Simulation summary

Task: estimate the r²SCAN+rVV10 result for a top Hf atom (originally bonded to 6 F) carrying 4 SCH3 (the surface has 4 F fewer) on HfF4(100) (1.52 nm² cell) (remark: a state may be metastable).
Answer: Bader partial charge on the hafnium atom 2.47 e, total Bader charge of the ligands -1.94 e, Hf atom outward displacement 0.46 Å, shortest bond distance from the Hf atom to the surface 2.13 Å and number of remaining Hf–surface bonds 3

Q: What does HSE06 give for Hf on Mo's site in a stack of amorphous Al2O3 between Mo(110) electrodes with 6.2 more O per nm² (in the electrode's outer plane at interface 1, at a site bonded to 6 Mo + 3 O, 8.9×10¹³ per cm²) (remark: one site in one model)?
A: The QTAIM atomic charge of Hf is 1.89 e.